Task: estimate the PBEsol result for zinc-blende ZnSe (+3.6% biaxial strain in the (001) plane).
Answer: lowest q = 0 optical phonon frequency ν_opt (minus sign if imaginary) 195.8 cm^-1

Q: What does GFN1-xTB (tight binding) give for CuAgCl2 in P-4m2, tetragonal (at 1 GPa) (remark: doubtful: it relaxed to a cell whose proportions differ from the given one's by over 8%)?
A: The lowest q = 0 optical phonon frequency ν_opt (minus sign if imaginary) is 55.44 cm^-1.

Task: estimate the SevenNet-0 (machine-learned potential) result for Nb4AsP3 in C2, monoclinic.
Answer: lowest q = 0 optical phonon frequency ν_opt (minus sign if imaginary) 92.59 cm^-1

Task: estimate the PBEsol result for zinc-blende indium monophosphide (+2.4% biaxial strain in the (001) plane).
Answer: lowest q = 0 optical phonon frequency ν_opt (minus sign if imaginary) 284.2 cm^-1